First-principles data

1. Y3CrC3 (Cmcm, no. 63): r2SCAN+rVV10 formation energy -0.44 eV atom⁻¹
2. Sc5Si6 (Cmmm, no. 65): r2SCAN+rVV10 average volume per atom 17.6 A^3/atom
3. (40-1)-oriented Pd8Ge2As surface (C2/m, no. 12): DFT-r2SCAN surface energy 1.31 J m⁻²
4. BaSr2Br6 (P-31m, no. 162): r2SCAN+rVV10 magnetization M 0.00 μB per atom
5. (100)-oriented ZrTi4Be5 surface (P4/mmm, no. 123): DFT-r2SCAN surface energy 2.63 J m⁻²
6. Ti2ZnN (Cmcm), (001) surface: DFT-r2SCAN adsorption energy of the undissociated H2 molecule with the r²SCAN meta-GGA -0.25 eV
7. (110)-oriented Ti3Ge2 surface (P4/mbm, no. 127), slab: large: the study of adsorption in BEEF-vdW (on RPBE's structures) BEEF-vdW ensemble uncertainty in the H adsorption energy 0.13 eV
8. (010)-oriented Sc4SiTe3 surface (P2/c, no. 13): DFT-r2SCAN surface energy 0.63 J m⁻²
9. (10-14)-oriented O3-NaScO2 surface: r2SCAN+rVV10 surface energy 1.03 J m⁻²
10. β-Si3N4 (P6_3/m, no. 176), zinc at an interstitial site: the study of a defect (r2SCAN, against HSE06's band edges) ΔH_f of the defect at E_F = E_VBM + E_g/2 in its most favorable growth limit 4.07 eV, interstitial E_f at E_F = E_g/2 (elemental chemical potential) 4.07 eV
11. LaSnO (P-3m1, no. 164): DFT-HSE06 average volume per atom 23.7 A^3/atom
12. KLaSi(CN2)4 (P21212): DFT-r2SCAN average volume per atom 16.6 A^3/atom